Computed values

Ge2Ga2Te5 (space group P-3m1, trigonal), -2.4% biaxial strain parallel to (0001); rev-vdW-DF2; ε⊥ (normal to the (0001) plane): 2.460 %
CrVBi2 (space group P-3m1, trigonal), +0.8% biaxial strain parallel to (0001); GGA-PBEsol; ε⊥ (normal to the (0001) plane): -0.885 %
MoReS3Se (space group P3m1), -3% biaxial strain in the (0001) plane; PBE+D3(BJ); ε⊥ (normal to the (0001) plane): 2.171 %
WC-type MoP, +3.6% biaxial strain parallel to (0001); GGA-PBE; ε⊥ (normal to the (0001) plane): -2.104 %
VMoN2 (space group P-3m1), -1.5% biaxial strain in the (0001) plane; GGA-PBEsol; ε⊥ (normal to the (0001) plane): 0.721 %
ReO3 (space group P6322, hexagonal), -3% biaxial strain parallel to (0001); GGA-PBEsol; ε⊥ (normal to the (0001) plane): 2.226 %
Sr2Pd5Cd5 (space group P-6m2, hexagonal), -1.2% biaxial strain parallel to (0001); GGA-PBE; ε⊥ (normal to the (0001) plane): 0.857 %
BaBPF10 (space group P-62m, hexagonal), +1% biaxial strain parallel to (0001); GGA-PBE; ε⊥ (normal to the (0001) plane): -1.200 %
TaMoSe4 (space group P-6m2, hexagonal), +1% biaxial strain parallel to (0001); PBE+D3(BJ); ε⊥ (normal to the (0001) plane): -0.761 %
Ti3O (space group P312, trigonal), -2% biaxial strain parallel to (0001); GGA-PBEsol; ε⊥ (normal to the (0001) plane): 1.185 %
ordered GaSe0.75S0.25 (space group P3m1, trigonal), -2.4% biaxial strain parallel to (0001); PBE+D3(BJ); ε⊥ (normal to the (0001) plane): 1.428 %
wurtzite ZnO (space group P63mc), +1.5% biaxial strain in the (0001) plane; GGA-PBEsol; ε⊥ (normal to the (0001) plane): -1.588 %
MgCdPI (space group P3m1, trigonal), +1% biaxial strain parallel to (0001); PBE+D3(BJ); ε⊥ (normal to the (0001) plane): -0.524 %
Sr2Ag5Zn5 (space group P6mm, hexagonal), +1% biaxial strain parallel to (0001); GGA-PBE; ε⊥ (normal to the (0001) plane): -0.698 %
Rb2Sn2O3 (space group R-3m, rhombohedral), +0.5% biaxial strain parallel to (0001); GGA-PBE; ε⊥ (normal to the (0001) plane): -0.117 %
TiSnS4 (space group P-3m1, trigonal), +2.4% biaxial strain parallel to (0001); PBE+D3(BJ); ε⊥ (normal to the (0001) plane): -1.641 %
ordered Hf0.5Zr0.5Se2 (space group R-3m, rhombohedral), -1.5% biaxial strain parallel to (0001); GGA-PBEsol; ε⊥ (normal to the (0001) plane): 1.421 %
hexagonal Fe3Sn, +0.5% biaxial strain parallel to (0001); GGA-PBE; ε⊥ (normal to the (0001) plane): -0.358 %
HfVSe4 (space group P-3m1, trigonal), -1% biaxial strain parallel to (0001); PBE+D3(BJ); ε⊥ (normal to the (0001) plane): 0.563 %
Hf4AlN3 (space group P63/mmc, hexagonal), -1% biaxial strain parallel to (0001); GGA-PBEsol; ε⊥ (normal to the (0001) plane): 0.766 %
ilmenite TiFeO3 (space group R-3, rhombohedral), +1.2% biaxial strain parallel to (0001); GGA-PBE; ε⊥ (normal to the (0001) plane): -1.160 %
2H-BaMnO3 (space group P63/mmc, hexagonal), +1.5% biaxial strain parallel to (0001); GGA-PBEsol; ε⊥ (normal to the (0001) plane): -0.270 %
ordered In0.5Ga0.5AlO3 (space group R3, rhombohedral), -2.4% biaxial strain parallel to (0001); GGA-PBEsol; ε⊥ (normal to the (0001) plane): 1.721 %
Hf5Al2C3 (space group R-3m, rhombohedral), +1% biaxial strain parallel to (0001); GGA-PBE; ε⊥ (normal to the (0001) plane): -0.520 %
GeY2Sb2Te7 (space group P3m1, trigonal), +3% biaxial strain parallel to (0001); rev-vdW-DF2; ε⊥ (normal to the (0001) plane): -2.442 %
ordered Ga0.5Al0.5N (space group P3m1, trigonal), +1.2% biaxial strain parallel to (0001); GGA-PBE; ε⊥ (normal to the (0001) plane): -0.578 %
ordered VS0.5Se1.5 (space group P3m1, trigonal), +2% biaxial strain parallel to (0001); PBE+D3(BJ); ε⊥ (normal to the (0001) plane): -1.090 %
TiBi2AlO6 (space group R-3), +2.4% biaxial strain in the (0001) plane; GGA-PBEsol; ε⊥ (normal to the (0001) plane): -1.819 %
ordered CuIn0.5Ga0.5O2 (space group P-3m1, trigonal), -2.4% biaxial strain parallel to (0001); GGA-PBE; ε⊥ (normal to the (0001) plane): 1.244 %
LaYAlGaO6 (space group R3, rhombohedral), +1.5% biaxial strain parallel to (0001); GGA-PBE; ε⊥ (normal to the (0001) plane): -0.839 %
h-BN, -1% biaxial strain parallel to (0001); rev-vdW-DF2; ε⊥ (normal to the (0001) plane): -0.161 %
Hf3Ti2Ga3 (space group P63/mcm, hexagonal), +0.8% biaxial strain parallel to (0001); GGA-PBEsol; ε⊥ (normal to the (0001) plane): -0.495 %